Simulation summary

Formula, Case, Theory, Remark, Result
the reaction Al(CH3CH(CH2)CH3)2(Cp)* → Al(CH3CH(CH2)CH3)2* + (Cp)* on Al/Ru-terminated RuAl(110), -, harmonic transition-state theory on RPBE//rev-vdW-DF2, -, "log10(k_rev/s⁻¹) at 300 °C, per site at unit coverages 7.4; base-10 logarithm of the reactive sticking coefficient at 300 °C -2.2"
the reaction SiBr2I2* → SiBrI2* + Br* on Si-terminated HfSi(210) (axes b < c < a), -, harmonic transition-state theory on RPBE//rev-vdW-DF2, it probably has a faster way to split, "log10(k_rev/s⁻¹) at 300 °C, per site at unit coverages 2.3; base-10 logarithm of the reactive sticking coefficient at 300 °C 0.0"
the reaction IrO(MeCp)* → Ir(MeCp)* + O* on Ir(100), -, harmonic transition-state theory on RPBE//rev-vdW-DF2, -, "log10(k_rev/s⁻¹) at 300 °C, per site at unit coverages -3.0"
reaction Si3H8* → SiH3SiH2* + SiH3* on Ni/Si-terminated NiSi(111) precovered with 1.9 Me-amd per nm², "1.54 nm² cell, Me-amd: N,N'-dimethylacetamidinate", harmonic transition-state theory on RPBE//rev-vdW-DF2, "the layer rearranges into a higher form than its reference, and a lower one may exist; the search may have missed a lower arrangement of the layer; the barrier may be far too high, as the top wasn't joined to the reactant; no saddle, as the path falls straight to the products", "log10(k_rev/s⁻¹) at 300 °C, per site at unit coverages -12.2; log10(reaction probability per collision from the gas) at 300 °C, site blocking by the layer ignored -15.8"
SiH3SiHSiH3–H bond-breaking step Si3H8* → SiH3SiHSiH3* + H* on Ni-terminated δ-Ni2Si(100) (b < a < c) with 5.7 Cl nm⁻² preadsorbed, 1.05 nm² cell, harmonic transition-state theory on r²SCAN+rVV10//rev-vdW-DF2, the same calculation in rev-vdW-DF2 missed its lab check on clean surfaces' barriers, "log10(k_rev/s⁻¹) at 300 °C, per site at unit coverages 6.2; log10(reaction probability per collision from the gas) at 300 °C, site blocking by the layer ignored 0.0"
reaction Ti(N(CH3)2)3(Cp)* + H* → Ti(N(CH3)2)3* + CpH* on Si/Ti-terminated C54-TiSi2(131) (axes a < b < c), -, harmonic transition-state theory on rev-vdW-DF2, "this method missed its lab check on barriers; only an estimate, as no saddle converged", "log10(k_rev/s⁻¹) at 300 °C, per site at unit coverages -6.0"
reaction OH* → H* + O* on Si-terminated Mo3Si(110) precovered with 17.7 Si per nm², 1.35 nm² cell, harmonic transition-state theory on optB88-vdW//rev-vdW-DF2, "the same calculation in rev-vdW-DF2 missed its lab check on clean surfaces' barriers; the surface itself rearranges; the layer rearranges into a lower form than its reference; the search may have missed a lower arrangement of the layer; the barrier may be too low, as DFT didn't follow the whole path", "log10(k_rev/s⁻¹) at 300 °C, per site at unit coverages -0.9"
the reaction CH3CH2OH* → CH2CH2OH* + H* on Mo(110) precovered with 2.3 (Cp) per nm², 1.75 nm² cell, harmonic transition-state theory on RPBE//rev-vdW-DF2, -, "log10(k_rev/s⁻¹) at 300 °C, per site at unit coverages 4.7"
reaction MoCp2* → Mo(cyclo[CCHCHCHCH])(Cp)* + H* on Si-terminated tetragonal MoSi2(112), -, harmonic transition-state theory on RPBE//rev-vdW-DF2, "an adsorbate's ring lies on the surface, and has nearly left its metal; the barrier may be too low, as DFT didn't follow the whole path", "log10(k_rev/s⁻¹) at 300 °C, per site at unit coverages -6.8"
cyclo[CH2CH2CH2CH2CH2CH2]* → cyclo[CH2CH2CH2CH2CH2CH]* + H* on Pt(111), -, harmonic transition-state theory on RPBE//rev-vdW-DF2, -, "log10(k_rev/s⁻¹) at 300 °C, per site at unit coverages 7.4; base-10 logarithm of the reactive sticking coefficient at 300 °C -12.9"
"Langmuir–Hinshelwood step Si2H6* + Cl* → SiH3SiH2* + HCl* on Cl-precovered (9.1 Cl per nm²), Si-terminated NbSi2(10-12)", 1.53 nm² cell, harmonic transition-state theory on optB88-vdW//rev-vdW-DF2, "the same calculation in rev-vdW-DF2 missed its lab check on clean surfaces' barriers; the surface itself rearranges; the layer rearranges into a lower form than its reference; the layer rearranges into a higher form than its reference, and a lower one may exist; an adsorbed state may be short-lived; the layer has a lower arrangement that the search missed; the barrier may be too high, as the path starts above the reactants' lowest state; the search may have missed a lower arrangement of the layer; may include a further rebuilding of the surface", "log10(k_rev/s⁻¹) at 300 °C, per site at unit coverages 4.3"
"step AlH(CH3)2Cl* → AlH(CH3)Cl* + CH3* on the θ phase of CuAl2, (101) facet, Al/Cu-terminated", -, harmonic transition-state theory on rev-vdW-DF2, "this method missed its lab check on barriers; the barrier may be far too high, as the path may not begin at the reactant's lowest pose", "log10(k_rev/s⁻¹) at 300 °C, per site at unit coverages 4.8"